Computed values

With DFT-r2SCAN, we obtain for Co5Ni (P-62m) a resistivity times mean free path along worst axis of 7.86 ×10⁻¹⁶ Ω m² and a spin polarisation of current of 61 %.

Calculations on SrRh3B2 (P6/mmm) with DFT-r2SCAN (remark: metallic, and in good metals electrons carry most of the heat) yield a bulk over shear modulus of 1.84, a longitudinal sound speed of 6.29 km/s, a transverse sound speed of 3.53 km/s, a mean sound speed of 3.93 km/s, a Debye temperature of 492 K and a minimum lattice thermal conductivity of 1.3 W/(m K).

With DFT-HSE06, we obtain for InIrO4 (P2/c) a sizes of the largest moments within atomic spheres (Ir) of 0.81 μB and a sizes of the largest moments within atomic spheres (O) of 0.19 μB.

With DFT-r2SCAN, we obtain for Li2TaO3 (Immm) an interband ε2 (0.5 eV) of 2.0, an interband ε2 (0.75 eV) of 0.02, an interband ε2 (1 eV) of 0.07, an interband ε2 (1.25 eV) of 0.08, an interband ε2 (1.5 eV) of 0.07 and an interband ε2 (2 eV) of 0.06.